wurtzite GaN co-doped with Ca (8.33% of cation sites) and Zr (8.33% of cation sites), (0001) thin film under -2% biaxial strain, one quasirandom Ga40Ca4Zr4N48 supercell, monodomain state by r2SCAN (remark: the same calculation in r2SCAN+rVV10 missed its lab check) → piezoelectric strain coefficient d33,f of a clamped thin film, normal to the film plane 2.08 pm/V
breaking of the P–O linkage by the HF2⁻ ion in water for phosphosilicate glass modeled as the PO(OH)2-OPO(OH)2 cluster, 3 added explicit waters, c(etchant) = 1 mol/L, along the associative path by PBE0-D3(BJ)/SMD//B3LYP-D4 (remark: this method missed its lab check; in ωB97M-V/SMD it lies below a neighboring minimum, so is no barrier from that side) → Gibbs free energy change from the isolated reactants to the second transition state (hydrogen transfer) at 25 °C 2.6 kJ mol⁻¹
α-cristobalite SiO2(101) with 4.9 single silanols per nm², Zr atom (in C11H24N3Zr; bonded to 3 N and 5 C, and to O of the surface) of reacted ZrCp(NMe2)3 (turned into C11H24N3Zr (with H from the slab, on O)), coverage 0.61 per nm² by r2SCAN+rVV10 (remark: other products may be lower) → length of the shortest zirconium–nitrogen bond 2.06 Å, longest Zr–N bond length 2.50 Å, length of the shortest zirconium–carbon bond 2.51 Å, longest Zr–C bond length 2.55 Å, adsorbate–substrate bond distance d(Zr–O) 2.06 Å, height h above the top non-H atom of the adsorbate-free slab 2.1 Å
clean (0001) surface of ruthenium, reaction Ru(chd)(CO)3 → C9H7O3Ru* + H* (by C-H scission; Ru(chd)(CO)3 = tricarbonyl(1,3-cyclohexadiene)ruthenium) at a full inhibitor layer of butanethiol (bound by BuSH → C4H9S* + ½ H2; 5.7 per nm²), less one molecule per cell,, surface cell area 1.57 nm² by rev-vdW-DF2//r2SCAN+rVV10 (remark: not checked against measurements; an unconfirmed saddle) → ETS relative to the separated reactants 1.07 eV, activation energy Ea referenced to the adsorbed state 1.46 eV, inhibitor-induced shift in transition-state energy (inhibited minus uninhibited surface, each at its best site) 3.47 eV
amorphous Al2O3 with 7.2 OH/nm², reaction O-H* + MoOCl4 → O-MoOCl3* + HCl at a full inhibitor layer of butylphosphonic acid (bound by BuPO3H2 + OH* → PC4H10O3* + H2O; 5.4 per nm²), 1.11 nm² periodic slab, gas held at 10 Pa by transition-state theory on HSE06-D3(BJ)//r2SCAN+rVV10 (remark: not checked against measurements; from a constrained structure, not a true saddle; one patch of a glass that a learned potential made; the reference layer relaxed to a lower form; the slab has a lower form; with estimated vibrations) → lg(k/s⁻¹) for the reaction starting from the adsorbed state, 400 °C -56.4
gas-phase dissociative electron attachment e⁻ + TiEtCl3 → TiCl3 + C2H5⁻ by CCSD(T)//ωB97X-D3(BJ) (remark: not checked against measurements; some of this molecule's thresholds have a large triples correction) → thermochemical reaction threshold ΔE(0 K) 2.53 eV
copper (Fm-3m, no. 225), Mn impurity on the (111) surface, (332) vicinal, no reconstruction, step B (close-packed, triangular microfacet), 11.7 Å terraces, Mn_ad on the terrace (fcc hollow), 1 Mn/7.6 Å of step by PBEsol → height h above the ideal (unrelaxed) terrace 1.85 Å, d_min(Mn-Cu) 2.42 Å
pristine iridium (111) substrate, Si atom (in SiH; bonded to H, and to 3 Ir of the surface) of reacted SiH3 (split into SiH (on Ir) and 2 × H (on Ir)), adsorption density 0.98 nm⁻² by r2SCAN ΔSCF on r2SCAN+rVV10 geometries (remark: its lab check passed, but had no case like this; other products may be lower) → Si 2p3/2 core-level binding energy relative to EF (calibrated against one experimental peak) 99.78 eV
H-terminated Ge(111), neutral As atom on Ge's site, 1.25 nm² supercell by HSE06-D3(BJ)//r2SCAN+rVV10 (remark: r2SCAN+rVV10 missed its lab check) → segregation energy from the eighth atomic layer to the top atomic layer (negative if favourable) 0.11 eV, segregation energy from the eighth atomic layer to the second atomic layer (negative if favourable) 0.06 eV, segregation energy from the eighth atomic layer to the third atomic layer (negative if favourable) 0.04 eV, segregation energy from the eighth atomic layer to the fourth atomic layer (negative if favourable) 0.03 eV, segregation energy from the eighth atomic layer to the top atomic layer, with that site's H gone to the gas as ½ H2 (negative if favourable) -1.08 eV
gas-phase reaction Si(OiPr)4 + H2S → Si(OiPr)3(SH) + iPrOH by ωB97M-V//PBE0-D3(BJ) (remark: not checked against measurements) → ΔH(298 K) of reaction 62.0 kJ mol⁻¹, reaction free energy at 298 K and 1 bar 48 kJ mol⁻¹, reaction free energy at 500 K and 1 bar 37 kJ mol⁻¹, reaction free energy at 700 K and 1 bar 25 kJ mol⁻¹
free-standing (001) slab of polar orthorhombic (Pca21) HfO2 with 4 cation layers, polar axis along c, clean surfaces, labeled by the as-cut polarization by LDA on r2SCAN+rVV10 geometries (remark: not checked against measurements; the film left that phase as it relaxed, and what it became depends on the search) → surface excess energy per unit area relative to the parent crystal, averaged over both sides 2.015 J/m², energy above the bulk monoclinic (P21/c) polymorph 872.5 meV per cation, vacuum level on the side the polarization points toward minus that on the opposite side 0.00 eV
beta-gallia, Ge_Ga-C_O pair, charge -1, on the O site with 4 Ga at 1.87 to 2.07 Å and the Ga site with 4 O at 1.84 to 1.87 Å, atom: Ge with 3 O at 1.81 to 1.83 Å and 1 C at 1.82 Å, part of the defect by HSE06 ΔSCF on r2SCAN geometries (remark: such values missed their lab check) → Ge 2p core-level shift with respect to Ge_Ga in the +1 charge state -1.91 eV
gas-phase ligand exchange Ru(EtCp)(dmpd) + Al(CH3)3 → Ru(dmpd)(CH3) + Al(EtCp)(CH3)2, dmpd: 2,4-dimethylpentadienyl by PBE0-D3(BJ)//ωB97X-D3(BJ) (remark: not checked against measurements) → molar reaction enthalpy ΔrH at T = 298 K 233.3 kJ mol⁻¹
second transition state in the aqueous oxidation of the Si-Ge bond of SiHF2-GeH3 (a cluster model of SiGe) by peracetic acid, 3 further explicit waters, etchant at 1 mol/L, multistep oxidation; at this point: Ge-O forms, Si-Ge breaks, O-O breaks and H transfer by B3LYP-D4/C-PCM → Si–Ge(leaving group) distance 2.486 Å, imag. freq. (abs. value) 387 1/cm
LuNiAl2 (Cmcm, no. 63), r²SCAN geometry, a < c < b setting by HSE06 + Boltzmann transport with a constant mean free path (remark: the same calculation in r2SCAN missed its lab check; a component's sign depends on the scattering that is assumed; so anisotropic that a polycrystal's value can lie far from the mean) → ordinary low-field Hall coefficient RH for B ∥ a at 295 K (negative for electrons) 1.72 ×10⁻¹⁰ m³/C, low-field ordinary Hall constant at 295 K for a field applied along the b direction (positive if hole-like) 4.27 ×10⁻¹⁰ m³/C, ordinary Hall resistivity per unit field ρH/B at 295 K for weak B along c (negative for electron-like conduction) 2.44 ×10⁻¹⁰ m³/C, direction-averaged ordinary low-field Hall coefficient RH at 295 K (negative for electrons) 2.81 ×10⁻¹⁰ m³/C
ditantalum nitride (P-31m, no. 162), Ru dissolved, chemical-potential range limited by precipitation of the pure elements or by vacancies forming spontaneously, without other compounds as competing phases by optB86b-vdW on r2SCAN geometries (remark: the same calculation in r2SCAN missed its lab check) → equilibrium Ea for Ta-vacancy-assisted diffusion from the ground-state site, Ta-rich 5.42 eV, N-rich equilibrium activation enthalpy of diffusion via V_Ta, with its most stable site as the zero of energy 3.87 eV
amorphous In-Ga-Zn oxide (In:Ga:Zn = 1:1:2), O atom (of a hydroxyl; neighbours Zn at 1.96 Å (which has 4 O), In at 2.13 Å (5 O); H at 0.979 Å; 0.98 Å from the defect) at interstitial H (charge +1; as a hydroxyl; nearest metals Zn at 2.3 Å, In at 2.5 Å, Zn at 2.6 Å, In at 2.7 Å and Zn at 3.2 Å) by HSE06 on r2SCAN geometries (remark: such values missed their lab check; a learned potential made the glass; the sign means little, as η is near 1) → ¹⁷O quadrupole coupling constant (C_Q) -5.55 MHz, asymmetry parameter of the nuclear quadrupole interaction 0.99
zincite (zinc(II) oxide), V_Zn, charge state -2, free-carrier scattering neglected, directionally averaged by PBEsol (partly with r2SCAN force constants) + T-matrix and Boltzmann transport (remark: the same calculation in r2SCAN missed its lab check on dopants that give free carriers; the defect's scattering is probably a little low; a lower structure may have been missed; this charge state may not be the stable one; rough, as an atom is too loosely held to be harmonic) → phonon thermal conductivity at 300 K and a defect density of 1 × 10¹⁷ cm⁻³ 46.3 W/(m·K), phonon thermal conductivity at 300 K and a defect density of 1 × 10¹⁸ cm⁻³ 45.4 W/(m·K), lattice thermal conductivity (LTC) with 1 × 10^19 defects/cm^3 at T = 300 K 39.5 W/(m·K), κL at 300 K with 1 × 10²⁰ defects/cm³ 21.4 W/(m·K), lattice thermal conductivity at 300 K for a defect concentration of 1 × 10²¹ cm⁻³ 6.70 W/(m·K)
gaseous InMe2(NEtMe) by PBE0-D3(BJ) → R(In-C), central atom-ligand 2.149 Å, R(In-N), central atom-ligand 2.036 Å, IAO net atomic charge on the central indium atom 0.97 e, Bader charge of the central In atom 1.32 e
an isolated pair of neutral Be and Ge atoms, lowest electronic state found, classical scattering by the repulsive part of the potential, Be striking Ge at rest, by laboratory energy by scalar-relativistic r2SCAN (remark: not checked against measurements) → nuclear stopping cross section per target atom at a projectile energy of 112 eV 42.4 eV Å², nuclear stopping cross section per target atom at a projectile energy of 337 eV 66.4 eV Å², nuclear stopping cross section per target atom at a projectile energy of 1124 eV 93.4 eV Å², nuclear stopping cross section per target atom at a projectile energy of 3372 eV 109 eV Å²
low-k organosilicate glass (SiCOH) with a 2:3 CH3:Si ratio (Si27C18O45H54 supercell), reaction Si-CH3 + H2S → Si-SH + CH4 of one molecule with one Si-CH3 bond, single site chosen for a low-energy product: bond length 1.84 Å, Si under attack with 3 O and 1 C neighbors, departing C with 3 H and 1 Si neighbors and angles to the bond of 110°, 111° and 111° by transition-state theory on r2SCAN+rVV10 (remark: not checked against measurements; the glass is a bond-switching model; may be several orders of magnitude too high; no tunnelling or back reaction) → log10 of the rate constant in s⁻¹ from the pre-reaction complex at 25 °C -36.8, log10 of the reaction rate per bond in s⁻¹ at 25 °C, in equilibrium with the gas at 1 bar -37.8
cubic scandium(III) oxide (Ia-3, no. 206), point defect Mg_Sc, net charge -1, on the scandium lattice site with 6 Sc–O bonds of 2.12 Å by r2SCAN → avg. Bader charge (6 O sites, 2.1 Å from defect center) -1.41 e, avg. Bader charge (6 Sc sites, 3.2 Å from defect center) 2.07 e, avg. Bader charge (3 Sc sites, 3.7 Å from defect center) 2.06 e
monoclinic zirconium oxide (P2_1/c, no. 14), Ca_i diffusion, path: the lowest for long-range travel within one plane, charge +2 by PBEsol (remark: a rival form or path lies close; not checked against measurements) → activation volume for migration (positive when the barrier increases with pressure) 6.4 Å³, dE_m/dε for in-plane biaxial strain, (001) plane (ε > 0 in tension) -3 meV/%, dE_m/dε (uniaxial stress ∥ [100], tensile ε > 0) -10 meV/%
V_OH defect (one H inside an O vacancy) in a-In-Ga-Zn-O with In:Ga:Zn = 1:3:2, site-averaged by HSE06 (remark: a learned potential made the glass; not checked against measurements) → reaction energy per H for filling the vacancy from H2 gas (negative = favorable), charge state 0 when empty and +1 when filled, Fermi level at the CBM 0.03 eV, reaction energy per H for filling the vacancy from H2 gas (negative = favorable), charge state +2 when empty and +1 when filled, Fermi level at the CBM -0.75 eV